Computed values

RPBE predicts that Bi located at the Σ7 (321)[$\bar{1}$11] symmetrical tilt grain boundary in body-centred cubic Mo (one solute atom per 0.93 nm²) (remark: the same calculation in r2SCAN missed its lab check) has a segregation energy at the most stable site, relative to a substitutional site in bulk Mo (negative = favorable segregation) of -1.64 eV.

LDA on r2SCAN+rVV10 geometries predicts that a free-standing (100) slab of antipolar orthorhombic (Pbca) ZrO$_{2}$ with 6 cation layers (indexed on a 10.1 × 5.3 × 5.1 Å cell, with 2 HCl taken up on each face per 27 Å² cell) (remark: not checked against measurements; the bare film is only metastable) has a reaction energy per HCl taken up by the bare film (negative if exothermic) of -2.086 eV.

TASK on r2SCAN geometries predicts that In_Zn-doped MgZnO$_{2}$ (Pmc21) at 6.25% site fraction, 1.3×10²¹ In/cm³ (ordered alloy, periodic array of neutral dopants, at the undoped r2SCAN lattice, no spin-orbit coupling) (remark: the same calculation in HSE06 missed its lab check; the mass is rough, as the band is strongly mixed) has an electron conductivity effective mass of 0.537 m_0 and an ω$_{p}$ (unscreened) of 1.84 eV.

r2SCAN+rVV10 gives a shorted capacitor of polar (Pca21) Hf0.5Zr0.5O2 (001) between W(110) electrodes (8 cation planes thick, ordered alloy, bcc W strained to fit the film, single domain, polarization counted from cubic fluorite, with Ge in place of all the outermost cations at its top interface, polarized toward the top interface) (remark: the same calculation in HSE06 missed its lab check; an interface reacted) an electron barrier Φ$_{e}$ at the interface with negative bound polarization charge of 1.47 eV, an n-type Schottky barrier with polarisation pointing towards the interface of 1.35 eV, a p-type Schottky barrier with polarisation pointing away from the interface of 3.13 eV and a φ$_{Bp}$ at the interface where P points from the film into the electrode of 3.25 eV.